First-principles data

* NbAl3 in I4/mmm, vacancy-mediated migration of osmium, occupying the Al lattice site, associated with a missing Al atom: DFT-r2SCAN Bader charge on Os at the saddle point -2.52 e, transition-state osmium magnetic moment 0 μB, defect relaxation volume in the saddle-point configuration -5.2 Å^3, closest Os-Al contact in the saddle-point configuration 2.57 Å, closest Os-Nb contact in the saddle-point configuration 2.64 Å